[isotropic Eliashberg theory in PBEsol] rhombohedral C4Lu2MoTa in R-3m: superconducting transition temperature from isotropic Eliashberg theory = 12.2 K
[isotropic Eliashberg theory in PBEsol] tetragonal B2CPt2Th in I4/mmm: superconducting transition temperature from isotropic Eliashberg theory = 8.6 K [observed: superconducting temperature = 6 K]
[isotropic Eliashberg theory in PBEsol] trigonal In2Te in P-3m1: superconducting transition temperature from isotropic Eliashberg theory = 1.1 K
[isotropic Eliashberg theory in PBEsol] hexagonal Al5Ba5Pb in P-6m2: superconducting transition temperature from isotropic Eliashberg theory = 0.1 K
[isotropic Eliashberg theory in PBEsol] tetragonal LiMgRh8Y2 in P-4m2: superconducting transition temperature from isotropic Eliashberg theory = 7.7 K
[isotropic Eliashberg theory in PBEsol] TiNbRu2 in Fm-3m: superconducting transition temperature from isotropic Eliashberg theory = 19.2 K
[isotropic Eliashberg theory in PBEsol] cubic LuPd2Zr in Fm-3m: superconducting transition temperature from isotropic Eliashberg theory = 3.3 K
[isotropic Eliashberg theory in PBEsol] orthorhombic AlReTh in Imma: superconducting transition temperature from isotropic Eliashberg theory = 4.1 K